* an O vacancy near the interface of HfO2 on Ge(001), 0.2 Å into the amorphous HfO2 from interface 2, the lower (001) face of Ge against HfO2, at a site bonded to 2 Ge + 1 Hf, Fermi level at the VBM of Ge, against O2 molecules: HSE06 (remark: one site in one model; includes a wider rearrangement of the stack; not checked against measurements) defect formation energy E_f for q = 0 2.58 eV
* IrO(chd) adsorbed on Ir(100), chd: 1,3-cyclohexadiene: optB88-vdW//rev-vdW-DF2 (remark: the same calculation in rev-vdW-DF2 missed its lab check) E_form using solid Ir and CH4, H2O and H2 gases as references 4.95 eV
* Al(CH3)3Cl adsorbed on Al/Cu-terminated η2-CuAl(001) (axes b < c < a): optB88-vdW//rev-vdW-DF2 (remark: the same calculation in rev-vdW-DF2 missed its lab check) E_form using solid Al and CH4, HCl and H2 gases as references -1.13 eV
* SiH3 adsorbed on Si-terminated PtSi(011) (axes b < a < c) precovered with 4.4 PF3 per nm², periodic surface cell of 1.58 square nanometres: optB88-vdW//rev-vdW-DF2 (remark: the same calculation in rev-vdW-DF2 missed its lab check on clean surfaces; the layer rearranges into a lower form than its reference; an adsorbed state may be short-lived; the search may have missed a lower arrangement of the layer) ΔE_form (ref. SiH4(g) and H2(g)) -0.85 eV, change in adsorption energy relative to the clean surface (positive = weaker binding) 0.05 eV
* In on P's site near the interface of Al2O3 on In-terminated InP(001), 4.7 Å into the InP from interface 2, the lower cation-terminated (001) face of InP against Al2O3, at a site bonded to 4 In, Fermi level at the VBM of InP, against tetragonal In and black P: r²SCAN (remark: one site in one model; not checked against measurements) defect formation energy E_f for q = +2 2.09 eV, defect formation energy E_f for q = +1 2.27 eV, defect formation energy E_f for q = 0 2.57 eV, defect formation energy E_f for q = -1 3.31 eV, defect formation energy E_f for q = -2 4.48 eV
* CH2CC on the Al-terminated (110) surface of D0₂₃ ZrAl3: optB88-vdW//rev-vdW-DF2 (remark: the same calculation in rev-vdW-DF2 missed its lab check) ΔE_form (ref. CH4(g) and H2(g)) 3.84 eV
* AlCl2* on Al/Co-terminated CoAl(110) precovered with 5.5 P*/nm², periodic surface cell of 0.91 square nanometres: optB88-vdW//rev-vdW-DF2 (remark: the same calculation in rev-vdW-DF2 missed its lab check on clean surfaces; the program warned about an electronic state) formation energy E_f with respect to solid aluminum and gaseous HCl and H2 -4.03 eV, change in adsorption energy relative to the clean surface (positive = weaker binding) -0.04 eV
* CH2OH adsorbed on the (10-15) face of ruthenium with an existing adlayer of 1.8 EtCp/nm², periodic surface cell of 1.69 square nanometres: optB88-vdW//rev-vdW-DF2 (remark: the same calculation in rev-vdW-DF2 missed its lab check on clean surfaces) ΔE_form with CH4, H2O and H2 gases as the energy reference 0.69 eV
* oxygen vacancy close to the interface between amorphous Al2O3 and (-201) β-Ga2O3, 3.4 Å into the amorphous Al2O3 from interface 1, at a site bonded to 3 Al, Fermi level at the VBM of β-Ga2O3, against O2 molecules: HSE06 (remark: one site in one model; not checked against measurements) defect formation energy E_f for q = +1 2.14 eV, defect formation energy E_f for q = 0 5.77 eV
* interstitial O near the interface of SiO2 on the polar faces of 4H-SiC (model 3), 1.0 Å into the amorphous SiO2 from interface 1, the Si face, (0001), of 4H-SiC against SiO2, bonded to 2 Si at charge 0, bonded to 2 Si at charge -2, Fermi level at the VBM of 4H-SiC, against O2 molecules: r²SCAN (remark: one site in one model; its rebonding leaves an atom further out short of a bond; the defect moves or rebonds away from this site; not checked against measurements) defect formation energy E_f for q = -1 0.01 eV
* Al(CH3)3F adsorbed on Pt(111): RPBE//rev-vdW-DF2 (remark: the same calculation in rev-vdW-DF2 missed its lab check; a bond is so stretched that an adsorbate may be little more than its pieces) E_form using solid Al and CH4, HF and H2 gases as references 0.33 eV
* Al(CH3)2Cl2 adsorbed on the (100) facet of NiAl with Al as the terminating layer: optB88-vdW//rev-vdW-DF2 (remark: the same calculation in rev-vdW-DF2 missed its lab check; some starts fell apart, so it may be short-lived) E_form using solid Al and CH4, HCl and H2 gases as references -3.74 eV
* SiH adsorbed on F-precovered (17.7 nm⁻²) Si-terminated Mo3Si(110), periodic surface cell of 1.35 square nanometres: optB88-vdW//rev-vdW-DF2 (remark: the same calculation in rev-vdW-DF2 missed its lab check on clean surfaces; the surface itself rearranges; the layer rearranges into a higher form than its reference, and a lower one may exist; an adsorbed state may be short-lived) ΔE_form (ref. SiH4(g) and H2(g)) 1.60 eV, change in adsorption energy relative to the clean surface (positive = weaker binding) 2.15 eV
* interstitial H near the Al2O3/Ge(001) interface, 7.0 Å into the Ge from interface 2, the lower (001) face of Ge against Al2O3, bonded to 2 Ge at charge +1, bonded to 1 Ge at charge -1, Fermi level at the VBM of Ge, against H2 molecules: r²SCAN (remark: one site in one model; not checked against measurements) defect formation energy E_f for q = +1 1.41 eV, defect formation energy E_f for q = 0 1.73 eV, defect formation energy E_f for q = -1 1.71 eV
* Al/Ru-terminated RuAl(110) with adsorbed RuO(OH): RPBE//rev-vdW-DF2 (remark: the same calculation in rev-vdW-DF2 missed its lab check) formation energy E_f with respect to solid ruthenium and gaseous H2O and H2 0.99 eV
* CH2C(O)O adsorbed on the Rh (100) facet: optB88-vdW//rev-vdW-DF2 (remark: the same calculation in rev-vdW-DF2 missed its lab check) ΔE_form with CH4, H2O and H2 gases as the energy reference 1.71 eV
* interstitial O near the interface of orthorhombic Hf0.5Zr0.5O2(100) on amorphous SiO2, 1.3 Å into the amorphous SiO2 from interface 1, bonded to 1 O + 1 Si at charge 0, bonded to 1 Hf + 1 Si at charge -2, Fermi level at the VBM of orthorhombic Hf0.5Zr0.5O2, against O2 molecules: HSE06 (remark: one site in one model; not checked against measurements) defect formation energy E_f for q = 0 0.92 eV, defect formation energy E_f for q = -1 3.75 eV, defect formation energy E_f for q = -2 5.30 eV
* vacant N site near the interface of SiO2 on both polar faces of Al0.25Ga0.75N, 5.9 Å into the Al0.25Ga0.75N from interface 2, the N face, (000-1), of Al0.25Ga0.75N against SiO2, at a site bonded to 2 Al + 2 Ga, Fermi level at the VBM of Al0.25Ga0.75N, against N2 molecules: r²SCAN (remark: one site in one model; not converged with the cell's size; an unsure charge correction; not checked against measurements) defect formation energy E_f for q = +3 1.40 eV, defect formation energy E_f for q = +2 1.94 eV
* H_i near the a-SiO2/1L-MoS2 interface, 0.4 Å into the monolayer MoS2 from interface 2, bonded to 1 O at charge +1, bonded to 1 S at charge -1, Fermi level at the VBM of monolayer MoS2, against H2 molecules: r2SCAN+rVV10 (remark: one site in one model; not checked against measurements) defect formation energy E_f for q = 0 1.48 eV, defect formation energy E_f for q = -1 3.08 eV
* Ru(cyclo[CCHCHCHCH]) adsorbed on Ru/Si-terminated CsCl-type RuSi(110) precovered with 14.4 Si per nm², periodic surface cell of 0.97 square nanometres: r2SCAN+rVV10//rev-vdW-DF2 (remark: the same calculation in rev-vdW-DF2 missed its lab check on clean surfaces; the surface itself rearranges; the layer rearranges into a higher form than its reference, and a lower one may exist; an adsorbed state may be short-lived) formation energy E_f with respect to solid ruthenium and gaseous CH4 and H2 5.77 eV, change in adsorption energy relative to the clean surface (positive = weaker binding) -1.12 eV
* TaCl/Al3Ta(110) (Al-terminated, Al precoverage 17.2 nm⁻²), periodic surface cell of 1.4 square nanometres: RPBE//rev-vdW-DF2 (remark: the same calculation in rev-vdW-DF2 missed its lab check on clean surfaces; the surface itself rearranges) formation energy E_f with respect to solid tantalum and gaseous HCl and H2 -0.40 eV, change in adsorption energy relative to the clean surface (positive = weaker binding) -0.18 eV
* SiH2I on the Si-terminated RhSi(011) surface (MnP type, axes b < a < c) with a precoverage of 8.2 I per nm², periodic surface cell of 1.58 square nanometres: RPBE//rev-vdW-DF2 (remark: the same calculation in rev-vdW-DF2 missed its lab check on clean surfaces; the layer rearranges into a higher form than its reference, and a lower one may exist; an adsorbed state may be short-lived) ΔE_form with SiH4, HI and H2 gases as the energy reference 1.20 eV, change in adsorption energy relative to the clean surface (positive = weaker binding) 2.66 eV